First-principles data

[r²SCAN+rVV10] lead scandium niobate (P4/mmm): formation energy per atom = -2.5 eV atom⁻¹
[optB88-vdW] CaKP (P-62m): formation energy per atom = -0.7 eV atom⁻¹
[PET-OMat-S (machine-learned potential)] CdHg2ZnTe4 (P-4m2): formation energy per atom = -0.3 eV atom⁻¹
[HSE06] TiWB2 (Amm2): formation energy per atom = -0.9 eV atom⁻¹